Computed values

Ti2AlC(0001) (P6_3/mmc)/Ti2AlN(0001) (P6_3/mmc) interface | r2SCAN+rVV10 | work of separation 4.90 J/m2 | shortest nearest-neighbour distance across the interface 2.81 angstrom | work function difference (film minus the substrate) -0.664 eV
CuAl(11-2) (C2/m)/GeO2(110) (P4_2/mnm) interface | r2SCAN+rVV10 (remark: this method failed a lab check: work of separation) | work of separation 1.64 J/m2
Ni host with Re solute at T = 750 K | r2SCAN | segregation free energy at grain boundaries (ΔF_seg) -0.084 eV | most negative segregation energy -0.128 eV | excess volume per solute atom 4.38 Å³
Y4AlN3 [P6_3/mmc, no. 194] | r2SCAN | modulus of rigidity 83 GPa | Young modulus 202 GPa
monolayer GeSe on Al(111) | r2SCAN+rVV10 with HSE06 band edges (remark: this method failed a lab check: a barrier's change between two contacts, against spectra) | n-type Schottky barrier height 0.806 eV | p-type Schottky barrier height 1.06 eV
vertical BiOBr/ZrSe2 heterostructure of monolayers | r2SCAN+rVV10 | interfacial binding energy (E_b) 11.9 meV/Å² | interlayer distance d 3.45 angstrom | potential step due to the interface dipole -0.0689 eV
P213 RuSi(110) on Pmc21 ScAlN2(010) [wurtzite (10-10)] | r2SCAN+rVV10 with HSE06 band edges | valence band offset (film relative to the substrate) 2.36 eV | conduction band offset (film relative to the substrate) -1.15 eV
Cr2AlC(0001) (P6_3/mmc)/Ag(111) (Fm-3m) interface | r2SCAN+rVV10 | work of separation 3.43 J/m2 | shortest nearest-neighbour distance across the interface 2.82 angstrom | work function difference (film minus the substrate) 0.184 eV